With HSE06//r2SCAN+rVV10, we obtain for AlN(10-10), with one NH2 on each top Al and one H on each top N, after adsorbing 1.1 HCl per nm² (lateral cell area of 0.93 nm²) a change in vacuum level on surface modification, aligned to the potential in the slab interior of 0.45 eV.